Compound; System; Method; Average of the V–O(alcohol) bond lengths [Å]; Average V–O bond distance for coordinated carboxy groups [Å]; Mean V=O distance [Å]; Average V–OH₂ bond length [Å]; Number of hydrogen bonds donated to outer-sphere water molecules; Number of hydrogen bonds accepted from outer-sphere water molecules
[VO(C₄H₄O₆)(H₂O)₃] dissolved in water; "octahedral, doublet, ligand bound by 1 alcohol O and 1 carboxyl O, protonated at alcohol O and carboxyl O; ligand, in any protonation state: L-tartrate"; B3LYP-D4/C-PCM with 12 explicit outer waters; 1.908; 2.020; 1.601; 2.184; 6; 5